BaMgAl2Sn [Imm2] by DFT (r2SCAN) -> Mg quadrupolar coupling magnitude 4.44 MHz, highest ν_NQR(Mg) 1.26 MHz, Vzz(Sn) -15.1 ×10²¹ V/m², EFG asymmetry parameter η at the Sn site 0.16
ScAu2Zn2 [I4/mmm] by DFT (r2SCAN) -> Zn quadrupolar coupling magnitude 8.85 MHz, highest ν_NQR(Zn) 2.66 MHz
Ti2Rh5Al [Pbam] by DFT (r2SCAN) -> Al quadrupolar coupling magnitude 4.71 MHz, highest ν_NQR(Al) 1.34 MHz
Rb2KUCl6 [C2/m] by r2SCAN+U -> K quadrupolar coupling magnitude 1.03 MHz, highest ν_NQR(K) 0.519 MHz
C12H16Br2MnN8 [C2/c] by r2SCAN+rVV10 -> Br quadrupolar coupling magnitude 60.6 MHz, highest ν_NQR(Br) 30.8 MHz
CoPd6Zn [P4/mmm] by DFT (r2SCAN) -> Zn quadrupolar coupling magnitude 1.02 MHz, highest ν_NQR(Zn) 0.307 MHz
Hf3NiRh2Ga3 [P-62m] by DFT (r2SCAN) -> Ga quadrupolar coupling magnitude 19.2 MHz, highest ν_NQR(Ga) 10.6 MHz
KLiY2Se4 [Cmcm] by r2SCAN+rVV10 -> Li quadrupolar coupling magnitude 0.062 MHz, highest ν_NQR(Li) 0.035 MHz, Vzz(Y) -1.58 ×10²¹ V/m², EFG asymmetry parameter η at the Y site 0.90
RbTl2InCl6 [R-3] by r2SCAN+rVV10 -> Cl quadrupolar coupling magnitude 19.7 MHz, highest ν_NQR(Cl) 9.95 MHz
MnPd8Al2 [C2/m] by DFT (r2SCAN) -> Al quadrupolar coupling magnitude 3.68 MHz, highest ν_NQR(Al) 1.06 MHz
SrPd9Ge2 [I4_1/amd] by DFT (r2SCAN) -> Ge quadrupolar coupling magnitude 33.0 MHz, highest ν_NQR(Ge) 5.49 MHz
BaPdAuSb2 [P2_1/m] by r2SCAN+rVV10 -> Pd quadrupolar coupling magnitude 36.0 MHz, highest ν_NQR(Pd) 10.8 MHz